Formula, Symmetry, System, Theory, Remark, net spin moment [μB per atom]
Hf5FeZn4, P4/mmm, -, DFT-LDA, -, 0.04
rhombohedral NaFeO3, "R-3, no. 148", -, LAK, -, 0.00
monoclinic Ba2MnB2O6, "C2/m, no. 12", FM ordering, HSE06 hybrid DFT, -, 0.45
NaVS2, R3m, -, r2SCAN meta-GGA, not the ground state, 0.50